Relaxed structures from a DFT study of these cases:
- (1-ethyl-1,4-cyclohexadiene)(ethylbenzene)ruthenium adsorbed on amorphous SiO2 with 4.1 Si-CH3 per nm²
- the reaction Ru(PhEt)(Et-chd) → Ru(PhEt)* + Et-chd (Ru(PhEt)(Et-chd) = (1-ethyl-1,4-cyclohexadiene)(ethylbenzene)ruthenium) on amorphous SiO2 with 4.1 Si-CH3 per nm²

They can include metastable forms and reference structures, such as a clean host or a free molecule. Learned potentials proposed many of the starting structures, and made any amorphous part.

A slab (C14H34O54RuSi29), relaxed in r2SCAN+rVV10 with the first 34 atoms held:
132
Lattice="12.0481 0 0 -0.1842 12.0409 0 0 0 35" pbc="T T F"
H 6.495 8.504 6
H 1.397 2.37 6.221
H 5.891 4.253 6.189
H 11.44 11.547 6.236
O 0.269 11.591 6.618
O 0.771 2.226 6.933
O 8.161 3.645 7.092
H 10.633 4.226 7.212
Si 6.606 3.958 7.436
Si 6.571 8.685 7.449
Si 0.771 0.764 7.654
O 7.192 10.182 7.743
H 2.94 4.14 7.884
Si 9.444 3.98 8.027
O 5.941 2.668 8.147
O 7.549 7.546 8.092
O 5.076 8.57 8.086
O 2.237 0.405 8.21
O 6.488 5.182 8.481
O 9.145 0.083 8.704
O 11.695 0.874 8.784
O 9.067 5.368 8.81
O 3.884 10.753 8.875
O 9.703 2.679 8.951
Si 7.654 6.183 8.968
Si 7.948 10.878 9.001
Si 3.326 0.06 9.346
Si 10.2 1.178 9.301
Si 4.285 9.267 9.312
O 8.806 9.659 9.647
O 2.968 8.441 9.835
O 6.863 11.426 10.101
O 5.329 9.28 10.562
O 2.308 11.819 10.685
Si 2.99 4.308 9.334
O 2.986 5.902 9.479
O 4.469 1.164 9.66
Si 5.353 2.52 9.667
O 4.357 3.742 9.984
O 1.766 3.641 10.168
O 7.326 6.456 10.526
Si 2.847 7.032 10.595
O 6.503 2.628 10.821
O 10.323 1.083 10.901
Si 9.227 9.48 11.203
O 1.418 6.825 11.338
O 10.715 10.019 11.446
O 11.695 3.27 11.582
O 4.145 7.026 11.583
Si 1.264 3.352 11.684
O 9.038 7.971 11.715
Si 7.104 11.449 11.712
O 9.006 3.137 11.825
Si 10.429 2.329 11.936
Si 4.982 8.392 11.912
Si 7.559 2.408 12.035
Si 7.7 7.085 11.966
Si 2.007 0.336 12.116
O 7.904 0.839 12.07
O 8.217 10.363 12.091
O 1.966 1.967 12.205
O 0.319 11.874 12.331
O 6.423 7.965 12.513
O 1.635 4.605 12.681
Si 11.464 10.613 12.745
Si 1.158 6.169 12.806
O 3.944 9.272 12.798
O 5.893 11.195 12.758
O 8.065 5.984 13.066
O 0.387 9.4 13.201
O 2.768 11.677 13.241
O 10.726 1.764 13.407
O 11.705 6.228 13.432
O 7.048 2.719 13.55
O 1.944 7.21 13.799
Si 3.373 10.317 13.878
O 10.417 11.185 13.86
H 10.396 4.313 14.182
H 8.922 3.436 14.306
Si 1.163 8.548 14.338
Si 6.013 11.181 14.418
Si 10.317 0.641 14.505
Si 8.552 5.833 14.628
H 8.283 10.222 14.653
O 8.753 0.946 14.844
C 9.474 4.239 14.76
O 6.207 0.663 14.931
Si 7.35 1.8 14.903
H 6.989 9.04 14.902
O 2.276 9.599 14.875
O 4.54 10.687 14.926
Si 11.309 6.658 14.998
O 9.714 6.949 15.008
C 7.299 10.069 15.091
O 0.037 8.062 15.381
H 6.328 5.29 15.457
H 6.583 7.019 15.526
C 7.069 6.055 15.699
H 0.364 0.752 15.759
H 9.732 3.971 15.783
H 11.933 4.396 15.875
C 11.351 0.804 16.014
C -0.057 5.431 16.204
H 7.361 10.204 16.173
H 0.997 5.677 16.354
H 11.169 1.75 16.525
C 7.139 2.714 16.482
H 6.104 3.053 16.56
H 7.792 3.562 16.65
Ru 3.804 9.273 16.559
H 10.957 12.034 16.714
H 7.302 5.982 16.763
H 11.499 5.514 17.176
H 7.299 1.991 17.287
H 3.876 0.638 17.47
H 4.431 6.463 17.493
H 6.299 8.191 17.638
H 2.073 7.311 17.806
C 4.237 7.493 17.767
C 5.273 8.45 17.872
C 2.916 7.969 17.993
C 4.964 9.796 18.271
H 5.782 10.512 18.277
H 5.314 0.612 18.487
C 4.224 0.674 18.505
C 2.65 9.287 18.501
H 1.618 9.567 18.698
C 3.677 10.212 18.731
H 3.96 1.643 18.935
C 3.427 11.572 19.314
H 2.346 11.719 19.389
H 3.813 11.617 20.341

A slab (C14H34O54RuSi29), relaxed in r2SCAN+rVV10 with the first 34 atoms held:
132
Lattice="12.0481 0 0 -0.1842 12.0409 0 0 0 35" pbc="T T F"
H 6.495 8.504 6
H 1.397 2.37 6.221
H 5.891 4.253 6.189
H 11.44 11.547 6.236
O 0.269 11.591 6.618
O 0.771 2.226 6.933
O 8.161 3.645 7.092
H 10.633 4.226 7.212
Si 6.606 3.958 7.436
Si 6.571 8.685 7.449
Si 0.771 0.764 7.654
O 7.192 10.182 7.743
H 2.94 4.14 7.884
Si 9.444 3.98 8.027
O 5.941 2.668 8.147
O 7.549 7.546 8.092
O 5.076 8.57 8.086
O 2.237 0.405 8.21
O 6.488 5.182 8.481
O 9.145 0.083 8.704
O 11.695 0.874 8.784
O 9.067 5.368 8.81
O 3.884 10.753 8.875
O 9.703 2.679 8.951
Si 7.654 6.183 8.968
Si 7.948 10.878 9.001
Si 3.326 0.06 9.346
Si 10.2 1.178 9.301
Si 4.285 9.267 9.312
O 8.806 9.659 9.647
O 2.968 8.441 9.835
O 6.863 11.426 10.101
O 5.329 9.28 10.562
O 2.308 11.819 10.685
Si 2.99 4.308 9.334
O 2.984 5.902 9.477
O 4.468 1.164 9.659
Si 5.353 2.52 9.667
O 4.357 3.743 9.984
O 1.765 3.642 10.168
O 7.329 6.454 10.528
Si 2.846 7.031 10.594
O 6.503 2.625 10.821
O 10.324 1.085 10.902
Si 9.228 9.481 11.203
O 1.419 6.825 11.339
O 10.713 10.028 11.447
O 11.694 3.272 11.583
O 4.147 7.023 11.579
Si 1.264 3.352 11.684
O 9.041 7.972 11.715
Si 7.104 11.447 11.712
O 9.003 3.136 11.829
Si 10.428 2.331 11.937
Si 4.982 8.39 11.909
Si 7.557 2.404 12.036
Si 7.703 7.086 11.967
Si 2.012 0.337 12.118
O 7.906 0.836 12.07
O 8.215 10.36 12.091
O 1.966 1.968 12.205
O 0.329 11.87 12.344
O 6.422 7.963 12.512
O 1.637 4.605 12.682
Si 1.16 6.169 12.808
O 3.944 9.262 12.799
Si 11.464 10.613 12.75
O 5.891 11.191 12.754
O 8.063 5.992 13.077
O 0.374 9.391 13.204
O 2.786 11.687 13.24
O 10.725 1.767 13.409
O 11.709 6.228 13.437
O 7.04 2.71 13.549
O 1.949 7.21 13.799
Si 3.374 10.318 13.875
O 10.418 11.19 13.864
H 10.39 4.313 14.18
H 8.911 3.443 14.311
Si 1.169 8.551 14.339
Si 6.014 11.164 14.413
Si 10.314 0.647 14.507
Si 8.557 5.842 14.636
H 8.312 10.282 14.688
O 8.749 0.95 14.847
C 9.471 4.242 14.763
H 7.067 9.036 14.803
O 6.204 0.645 14.933
Si 7.339 1.791 14.902
O 2.289 9.595 14.865
O 4.553 10.642 14.923
Si 11.316 6.662 15.003
O 9.721 6.956 15.013
C 7.318 10.063 15.071
O 0.047 8.063 15.386
H 6.313 5.349 15.464
H 6.643 7.064 15.61
C 7.089 6.072 15.727
H 0.351 0.704 15.785
H 9.732 3.972 15.784
H 11.944 4.399 15.874
C 11.338 0.815 16.023
C -0.059 5.432 16.211
H 7.323 10.131 16.161
H 0.991 5.688 16.378
H 11.196 1.788 16.496
C 7.12 2.714 16.475
H 6.097 3.093 16.527
H 7.801 3.539 16.651
Ru 3.964 9.061 16.654
H 11.08 0.042 16.75
H 7.334 5.942 16.783
H 3.396 0.307 17.021
H 11.481 5.506 17.175
H 7.236 1.992 17.286
H 5.005 0.496 17.697
H 4.661 6.408 17.766
C 3.942 0.538 17.939
H 6.467 8.169 17.93
C 4.413 7.436 18.002
H 2.265 7.104 18.083
C 5.427 8.429 18.096
H 3.705 1.561 18.24
C 3.061 7.833 18.196
C 5.079 9.773 18.432
H 5.864 10.522 18.484
C 2.733 9.17 18.566
H 1.693 9.443 18.713
C 3.737 10.156 18.693
C 3.396 11.582 19.04
H 2.325 11.644 19.25
H 3.91 11.864 19.966

A slab (C14H34O54RuSi29, net moment 2 μB), relaxed in r2SCAN+rVV10 with the first 34 atoms held:
132
Lattice="12.0481 0 0 -0.1842 12.0409 0 0 0 35" pbc="T T F"
H 6.495 8.504 6
H 1.397 2.37 6.221
H 5.891 4.253 6.189
H 11.44 11.547 6.236
O 0.269 11.591 6.618
O 0.771 2.226 6.933
O 8.161 3.645 7.092
H 10.633 4.226 7.212
Si 6.606 3.958 7.436
Si 6.571 8.685 7.449
Si 0.771 0.764 7.654
O 7.192 10.182 7.743
H 2.94 4.14 7.884
Si 9.444 3.98 8.027
O 5.941 2.668 8.147
O 7.549 7.546 8.092
O 5.076 8.57 8.086
O 2.237 0.405 8.21
O 6.488 5.182 8.481
O 9.145 0.083 8.704
O 11.695 0.874 8.784
O 9.067 5.368 8.81
O 3.884 10.753 8.875
O 9.703 2.679 8.951
Si 7.654 6.183 8.968
Si 7.948 10.878 9.001
Si 3.326 0.06 9.346
Si 10.2 1.178 9.301
Si 4.285 9.267 9.312
O 8.806 9.659 9.647
O 2.968 8.441 9.835
O 6.863 11.426 10.101
O 5.329 9.28 10.562
O 2.308 11.819 10.685
Si 2.99 4.307 9.335
O 2.981 5.901 9.475
O 4.468 1.165 9.659
Si 5.353 2.52 9.666
O 4.359 3.744 9.984
O 1.768 3.637 10.17
O 7.339 6.454 10.531
Si 2.848 7.03 10.593
O 6.506 2.622 10.819
O 10.332 1.089 10.902
Si 9.232 9.487 11.201
O 1.424 6.821 11.344
O 10.708 10.061 11.434
O 11.699 3.277 11.59
O 4.154 7.019 11.573
Si 1.271 3.35 11.688
O 9.052 7.976 11.714
Si 7.103 11.444 11.711
O 9.004 3.135 11.832
Si 10.432 2.335 11.939
Si 4.986 8.387 11.906
Si 7.559 2.4 12.035
Si 7.713 7.09 11.968
Si 2.035 0.333 12.129
O 7.91 0.832 12.069
O 8.211 10.354 12.091
O 1.968 1.964 12.208
O 0.364 11.843 12.388
O 6.427 7.964 12.509
O 1.654 4.602 12.683
Si 1.176 6.166 12.816
O 3.95 9.251 12.805
Si 11.459 10.605 12.757
O 5.891 11.188 12.754
O 8.07 6.006 13.089
O 0.311 9.339 13.2
O 2.846 11.704 13.232
O 10.73 1.769 13.41
O 7.033 2.702 13.546
O 11.73 6.212 13.458
O 1.963 7.216 13.799
Si 3.383 10.315 13.877
O 10.412 11.195 13.864
H 10.386 4.309 14.187
H 8.892 3.46 14.31
Si 1.164 8.553 14.332
Si 6.029 11.15 14.412
Si 10.314 0.651 14.508
Si 8.571 5.858 14.646
H 7.14 9.039 14.745
H 8.346 10.32 14.669
O 8.75 0.959 14.849
C 9.465 4.247 14.768
O 2.255 9.633 14.825
O 6.205 0.629 14.935
Si 7.332 1.785 14.901
O 4.578 10.594 14.929
Si 11.335 6.654 15.021
O 9.744 6.964 15.017
C 7.358 10.065 15.045
O 0.078 8.045 15.409
H 6.316 5.424 15.508
H 6.72 7.124 15.688
H 0.35 0.707 15.788
H 9.721 3.966 15.788
C 7.125 6.111 15.763
H 11.967 4.388 15.87
C 11.337 0.818 16.025
H 7.356 10.1 16.137
C -0.072 5.412 16.236
H 11.194 1.792 16.497
C 7.098 2.718 16.466
H 6.072 3.088 16.509
H 0.962 5.683 16.462
H 7.771 3.55 16.637
Ru 4.304 9.069 16.734
H 11.078 0.046 16.752
H 3.286 0.179 16.757
H 7.396 5.948 16.809
H 11.419 5.448 17.176
H 7.217 2.004 17.286
H 4.859 0.598 17.413
C 3.794 0.552 17.648
H 3.445 1.568 17.848
H 5.19 6.604 18.067
H 2.722 7.04 18.212
C 4.824 7.611 18.228
C 3.425 7.86 18.31
H 6.807 8.516 18.294
C 5.739 8.698 18.35
C 2.949 9.182 18.525
H 1.882 9.37 18.575
C 5.249 10.012 18.567
C 3.853 10.268 18.645
H 5.948 10.839 18.654
C 3.343 11.674 18.839
H 2.268 11.633 19.034
H 3.988 0.059 19.737

A slab (C14H34O54RuSi29, net moment 2 μB), relaxed in r2SCAN+rVV10 with the first 34 atoms held:
132
Lattice="12.0481 0 0 -0.1842 12.0409 0 0 0 35" pbc="T T F"
H 6.495 8.504 6
H 1.397 2.37 6.221
H 5.891 4.253 6.189
H 11.44 11.547 6.236
O 0.269 11.59 6.618
O 0.771 2.226 6.933
O 8.161 3.645 7.092
H 10.634 4.226 7.212
Si 6.606 3.958 7.436
Si 6.571 8.685 7.449
Si 0.771 0.764 7.654
O 7.192 10.182 7.744
H 2.94 4.14 7.884
Si 9.444 3.98 8.027
O 5.941 2.668 8.148
O 7.549 7.546 8.092
O 5.076 8.57 8.086
O 2.237 0.405 8.21
O 6.488 5.182 8.481
O 9.145 0.083 8.704
O 11.695 0.874 8.784
O 9.067 5.368 8.81
O 3.884 10.753 8.875
O 9.703 2.679 8.951
Si 7.654 6.183 8.968
Si 7.948 10.878 9.001
Si 3.326 0.06 9.347
Si 10.2 1.178 9.301
Si 4.285 9.267 9.312
O 8.806 9.659 9.647
O 2.968 8.441 9.835
O 6.863 11.426 10.101
O 5.329 9.28 10.562
O 2.308 11.819 10.685
Si 2.991 4.306 9.335
O 2.979 5.9 9.476
O 4.468 1.165 9.66
Si 5.354 2.52 9.667
O 4.361 3.745 9.984
O 1.772 3.632 10.171
O 7.34 6.453 10.531
Si 2.847 7.03 10.593
O 6.507 2.621 10.818
O 10.333 1.09 10.902
Si 9.232 9.486 11.201
O 1.423 6.821 11.345
O 10.708 10.06 11.436
O 11.703 3.276 11.589
O 4.153 7.019 11.572
Si 1.274 3.347 11.689
O 9.052 7.976 11.715
Si 7.104 11.447 11.71
O 9.005 3.138 11.83
Si 10.433 2.337 11.938
Si 4.987 8.386 11.906
Si 7.561 2.401 12.033
Si 7.713 7.089 11.968
Si 2.037 0.329 12.131
O 7.915 0.833 12.068
O 8.209 10.355 12.088
O 1.972 1.961 12.212
O 0.363 11.846 12.386
O 6.428 7.962 12.508
O 1.656 4.6 12.683
Si 1.175 6.163 12.816
O 3.958 9.245 12.816
Si 11.458 10.608 12.757
O 5.889 11.198 12.751
O 8.067 6.006 13.09
O 0.313 9.344 13.202
O 2.842 11.692 13.235
O 10.727 1.774 13.41
O 7.032 2.702 13.544
O 11.729 6.208 13.459
O 1.962 7.214 13.8
Si 3.382 10.307 13.888
O 10.41 11.2 13.862
H 10.375 4.313 14.199
H 8.88 3.47 14.31
Si 1.163 8.552 14.333
Si 6.039 11.157 14.408
Si 10.313 0.656 14.509
H 8.356 10.323 14.61
Si 8.564 5.866 14.65
H 7.152 9.046 14.719
C 9.452 4.252 14.776
O 2.259 9.619 14.833
O 6.206 0.634 14.939
O 8.75 0.965 14.853
Si 7.332 1.791 14.902
O 4.587 10.599 14.925
Si 11.331 6.652 15.02
O 9.741 6.969 15.013
C 7.38 10.07 15.015
O 0.077 8.042 15.407
H 6.299 5.461 15.506
H 6.731 7.158 15.68
H 0.356 0.733 15.764
H 9.704 3.965 15.796
C 7.116 6.138 15.762
H 11.975 4.389 15.861
C 11.345 0.824 16.018
H 7.407 10.107 16.106
C 11.958 5.408 16.241
H 3.754 0.691 16.3
H 11.195 1.792 16.501
C 7.09 2.728 16.463
H 6.049 3.057 16.516
H 0.931 5.69 16.505
H 7.729 3.59 16.616
H 11.109 0.042 16.742
H 7.377 5.979 16.811
Ru 4.463 9.527 16.971
C 3.245 0.925 17.237
H 2.971 1.983 17.227
H 11.37 5.422 17.162
H 2.324 0.34 17.274
H 7.251 2.028 17.287
H 5.075 1.174 18.346
H 6.439 11.471 18.339
C 4.147 0.602 18.428
H 7.01 9.039 18.494
C 5.651 10.739 18.487
C 5.976 9.359 18.558
C 4.304 11.18 18.555
C 4.941 8.397 18.74
C 3.277 10.216 18.741
H 5.18 7.342 18.802
C 3.589 8.833 18.832
H 2.243 10.537 18.802
H 2.794 8.107 18.96
H 3.66 0.935 19.352

A slab (C22H46O54RuSi29), relaxed in r2SCAN+rVV10 with the first 34 atoms held:
152
Lattice="12.0481 0 0 -0.1842 12.0409 0 0 0 35" pbc="T T F"
H 6.495 8.504 6
H 1.397 2.37 6.221
H 5.891 4.253 6.189
H 11.44 11.547 6.236
O 0.269 11.591 6.618
O 0.771 2.226 6.933
O 8.161 3.645 7.092
H 10.633 4.226 7.212
Si 6.606 3.958 7.436
Si 6.571 8.685 7.449
Si 0.771 0.764 7.654
O 7.192 10.182 7.743
H 2.94 4.14 7.884
Si 9.444 3.98 8.027
O 5.941 2.668 8.147
O 7.549 7.546 8.092
O 5.076 8.57 8.086
O 2.237 0.405 8.21
O 6.488 5.182 8.481
O 9.145 0.083 8.704
O 11.695 0.874 8.784
O 9.067 5.368 8.81
O 3.884 10.753 8.875
O 9.703 2.679 8.951
Si 7.654 6.183 8.968
Si 7.948 10.878 9.001
Si 3.326 0.06 9.346
Si 10.2 1.178 9.301
Si 4.285 9.267 9.312
O 8.806 9.659 9.647
O 2.968 8.441 9.835
O 6.863 11.426 10.101
O 5.329 9.28 10.562
O 2.308 11.819 10.685
Si 2.997 4.304 9.336
O 2.984 5.899 9.48
O 4.468 1.165 9.659
Si 5.357 2.518 9.667
O 4.368 3.746 9.985
O 1.781 3.626 10.173
O 7.331 6.455 10.527
Si 2.846 7.031 10.594
O 6.516 2.62 10.813
O 10.336 1.086 10.901
Si 9.222 9.486 11.204
O 1.42 6.815 11.344
O 10.699 10.051 11.447
O 11.715 3.267 11.592
O 4.147 7.029 11.579
Si 1.286 3.337 11.691
O 9.044 7.975 11.717
Si 7.102 11.459 11.709
O 9.021 3.142 11.82
Si 10.443 2.331 11.936
Si 4.982 8.396 11.915
Si 7.575 2.407 12.026
Si 7.705 7.087 11.963
Si 2.03 0.319 12.134
O 7.929 0.839 12.067
O 8.197 10.355 12.089
O 1.983 1.953 12.218
O 0.341 11.861 12.363
O 6.424 7.958 12.513
O 1.668 4.593 12.683
O 5.874 11.232 12.733
Si 1.18 6.153 12.814
O 3.973 9.247 12.849
Si 11.458 10.615 12.756
O 8.064 5.989 13.071
O 0.341 9.367 13.195
O 2.801 11.662 13.248
O 10.73 1.768 13.41
O 7.055 2.725 13.534
O 11.737 6.189 13.466
O 1.966 7.207 13.794
Si 3.392 10.308 13.934
O 10.414 11.195 13.876
H 10.403 4.314 14.205
H 8.909 3.468 14.296
Si 1.176 8.554 14.32
Si 6.001 11.195 14.394
Si 10.319 0.658 14.519
Si 8.574 5.857 14.624
H 8.32 10.341 14.573
H 7.108 9.077 14.71
C 9.472 4.252 14.77
O 6.212 0.672 14.926
O 8.76 0.985 14.869
Si 7.343 1.819 14.9
O 2.276 9.586 14.868
O 4.58 10.652 14.946
Si 11.324 6.658 15.014
O 9.733 6.982 14.977
C 7.346 10.104 14.991
O 0.076 8.046 15.383
H 6.317 5.427 15.478
H 6.719 7.136 15.582
C 7.115 6.128 15.725
H 0.351 0.583 15.804
H 9.708 3.967 15.793
H 11.937 4.415 15.942
C 11.355 0.818 16.026
H 7.408 10.164 16.078
C 11.908 5.447 16.287
H 11.313 1.833 16.426
C 7.074 2.777 16.444
H 6.091 3.251 16.395
H 10.132 9.614 16.351
H 0.871 5.735 16.583
H 7.811 3.536 16.683
H 11.007 0.135 16.806
H 7.365 6.01 16.78
H 11.283 5.496 17.183
H 8.162 8.371 17.215
H 7.045 2.056 17.263
H 7.79 11.923 17.324
C 10.104 9.308 17.389
H 6.222 9.949 17.824
C 8.983 8.595 17.883
H -0.058 10.228 17.919
H 5.088 0.024 17.982
H 9.659 1.467 18.235
C 11.138 9.659 18.269
H 3.896 10.667 18.362
C 7.989 11.952 18.391
C 4.752 11.255 18.699
C 6.011 10.388 18.803
C 8.978 1.052 18.98
C 8.949 8.121 19.225
Ru 9.197 10.361 19.198
C 7.196 11.179 19.283
H 8.375 1.889 19.378
H 5.828 9.553 19.487
H 8.106 7.534 19.572
C 11.054 9.263 19.636
H 4.502 11.701 19.665
C 9.738 0.272 20.031
C 9.995 8.438 20.112
H 10.764 0.529 20.27
H 11.829 9.569 20.33
C 7.269 11.595 20.743
C 8.769 11.547 20.931
H 6.987 0.53 20.971
H 10.304 5.843 20.999
H 11.797 6.725 21.321
H 6.778 10.844 21.366
C 10 7.929 21.523
C 10.759 6.605 21.636
H 8.97 7.801 21.864
H 9.188 11.206 21.873
H 10.461 8.676 22.175
H 10.755 6.236 22.662
